[HSE06 on r2SCAN+rVV10 geometries] wurtzite Al0.67Sc0.33N with 4.17% Ca and 4.17% Si on the cation sublattice, stress-free, one quasi-random Al28Sc16Si2Ca2N48 cell, lowest unconstrained path found for polarization reversal in 48 formula units: calculated energy gap (at the transition state) = 3.83 eV